DFT results

a free-standing (001) film of 6 cation layers cut from antipolar orthorhombic (Pbca) HfO2, indexed on a 10.0 × 5.2 × 5.0 Å cell, at +3% biaxial strain, bare
functional: r2SCAN+rVV10
remark: not checked against measurements; it may have no barrier to the lower form; only metastable
average bond length of 4-fold coordinated surface O: 2.27 angstrom
mean net Bader charge of surface O coordinated to 4 metal atoms: -1.39 e

polar o-phase (Pca21) ZrO2 (111) film with 2 layers of metal ions and vacuum on both sides, polar axis: c, substitution: O → 2 F, substitutions per face per cell: 4, cell area: 46 Å², face labels: by as-cut polarization
functional: r2SCAN+rVV10
remark: not checked against measurements; the film left that phase as it relaxed, and what it became depends on the search; the phase may yet survive in DFT
average bond length d_avg of O coordinated to 4 metal atoms at the surface with negative polarization charge: 2.20 angstrom
average partial charge (Bader) of O with cation coordination number 4 at the negative polar surface: -1.34 e